Simulation summary

[DFT-r2SCAN] N migration in bulk Rh (remark: this method missed its lab check): migration barrier of the interstitial N = 1.24 eV